crystal & symmetry & case & method & defect formation energy [eV] \\
\hline
HfSnPt$_2$Se$_8$ & C2/m & neutral missing selenium atom (VSe) (site 2 of 4), 24-atom supercell, elemental reference states & rVV10 & 1.9 \\